Calculated properties

| formula | space group | case | functional | remark | result | experimental value |
|---|---|---|---|---|---|---|
| Sn2GaCr12 | I4/m, tetragonal | - | SCAN | doubtful: it includes the strain energy of another functional's geometry | energy of mixing from Cr4Sn and Cr4Ga in the I4/m structure 0.602 meV/atom | - |
| Al3ZnSc3Ge2 | P-62m, hexagonal | - | DFT (PBEsol) | - | bulk modulus 95 GPa | - |
| MoPd5 | P-62m | - | PET-OMAD-S (machine-learned potential) | - | volume 14.5 Å³ per atom | - |
| ZnAgPS4 | I-4, tetragonal | (100) slab, film thickness 5.7 Å | DFT (r2SCAN) | - | electron affinity 3.49 eV | - |
| Ga3InPAs3 | Pmm2, orthorhombic | point defect v(Ga)⁰ (next to 4 As), 32 atoms per supercell | DFT (r2SCAN) | - | mean outward shift of the defect site's first shell of neighbours -0.223 Å; largest shift of a host atom 0.380 Å | - |
| AlW4Ta5 | P4/mmm, tetragonal | - | PET-OMat-S (machine-learned potential) | - | bulk modulus 217 GPa | - |
| Al3Cu2Co2 | Cm, monoclinic | point defect Co(Al)⁰ (next to 2 Al, 5 Co and 3 Cu), pure-element reservoirs, 35-atom supercell | DFT (PBEsol) | - | formation energy 1.01 eV | - |
| InAu2Mg7 | I4/mmm, tetragonal | point defect Mg(Au)⁰, 50 atoms per supercell | AM05 | - | density of states within about 0.4 eV of the Fermi level 0.373 states/eV per atom | - |
| Sn4Zn3CuBa2 | P-4m2, tetragonal | - | DFT (r2SCAN) | - | lattice constant a 4.710 Å; lattice constant c 11.28 Å | - |
| AuV4C3 | P6_3/mmc, hexagonal | - | DFT (PBEsol) | - | formation energy -0.52 eV per atom | - |
| PtHfSe2Te2 | - | point defect v(Hf)⁰ in a sheet, 36 atoms per supercell | hybrid DFT (HSE06) | - | work function 5.41 eV | - |
| Hf3Zr3VBi2 | P31m | Ta substituting for Zr, 1 in 9 | mBEEF | doubtful: the cells may differ in a second way, such as a distortion that only some of them made, so their differences needn't come from the stated change | density of states within about 0.4 eV of the Fermi level 0.783 states/eV per atom | - |
| HfNiAs2 | Pnma, orthorhombic | (001) slab, film thickness 6.5 Å | r2SCAN+rVV10 | - | work function 5.03 eV | - |
| NaMoF6 | Fm-3m | (001) surface, 8.4 Å film | hybrid DFT (HSE06) | - | electron affinity 5.11 eV | - |
| TiHfS2Se2 | Pm, monoclinic | - | r2SCAN+D3(BJ) | - | lattice constant a 5.988 Å; lattice constant b 3.585 Å; lattice constant c 6.204 Å | - |
| AlAgCoTi | P4mm, tetragonal | point defect Al(Ag)⁰, pure-element reservoirs, 32-atom supercell | r2SCAN+rVV10 | doubtful: it includes the strain energy of another functional's geometry | formation energy -1.27 eV | - |
| MoTl2O4 | C2, monoclinic | point defect W(Mo), 1 of 4 replaced | DFT (r2SCAN) | - | lattice constant a 10.47 Å; lattice constant b 6.501 Å; lattice constant c 8.051 Å; mean distance from the doped site to its 4 nearest neighbours 1.783 Å; change in volume per atom 0.294 % | - |
| MgPb2SnTe4 | P2/m | - | r2SCAN+rVV10 | - | calculated widest gap near the Fermi level 0.240 eV; calculated gap between filled and empty levels 0.240 eV | - |
| Al9Co2Sr | P6/mmm, hexagonal | - | optB88-vdW | - | density of states within about 0.4 eV of the Fermi level 0.204 states/eV per atom | - |
| delta-Pd2Al3 | P-3m1 | Y substituting for Pd, 1 in 18 | DFT (r2SCAN) | - | lattice constant a 4.265 Å; lattice constant c 5.191 Å; mean distance from the doped site to its 11 nearest neighbours 2.995 Å; change in volume per atom 2.869 % | - |
| SrMnTeO6 | P312 | - | HSE12 | - | electron effective mass 2.07 electron masses | - |
| Ni3Co | Imm2, orthorhombic | - | DFT (PBEsol) | - | volume 10.4 Å³ per atom | - |
| ordered Sn1.5Ge0.5O3 | R3, rhombohedral | - | hybrid DFT (HSE06) | - | onset of strong absorption (10 per μm) 3.878 eV; reflectance at 589 nm 12.87 %; refractive index at 589 nm 2.119; extinction coefficient at 589 nm 0.000; refractive index at 193 nm 1.831; extinction coefficient at 193 nm 0.821 | - |
| Cu5Ru | C2/m, monoclinic | (100) slab, film thickness 7.7 Å | hybrid DFT (HSE06) | - | work function 4.59 eV | - |
| ordered Sc0.5Al0.5N | P3m1, trigonal | - | B3PW91 | - | calculated widest gap near the Fermi level 4.688 eV; calculated gap between filled and empty levels 4.688 eV | - |
| Al4P2AsSb | Amm2 | - | DFT (r2SCAN) | - | lattice constant a 4.029 Å; lattice constant b 8.064 Å; lattice constant c 11.41 Å | - |
| Ca3Sn | P63/mmc | (10-11) surface, 8.2 Å film | DFT (r2SCAN) | - | surface energy 0.86 J/m² | - |
| LaKS2 | R-3m, rhombohedral | point defect Y(La), 1 of 7 replaced | r2SCAN+rVV10 | - | substitution energy 0.08 eV | - |
| AlNi3 | Pmmn, orthorhombic | - | DFT (PBEsol) | - | calculated band gap 0.00 eV | AlNi3 (phase not stated): band gap = 0 eV (metallic, no gap) |
| ZnHg2O3 | Cmc2_1, orthorhombic | point defect v(O)⁰ (2-fold site), pure-element reservoirs, 36-atom supercell | DFT (LDA) | doubtful: it includes the strain energy of another functional's geometry | formation energy 2.16 eV | - |
| SnZnFeO4 | Imma, orthorhombic | - | DFT (PBEsol) | - | density of states within about 0.4 eV of the Fermi level 0.368 states/eV per atom; spin polarisation near the Fermi level -93.20 %; largest spin moment on one atom 3.533 μB | - |
| TiSTe | R-3m, rhombohedral | two-dimensional structure, number of layers: 3 | HSE06+D3(BJ) | - | calculated band gap 0.00 eV | - |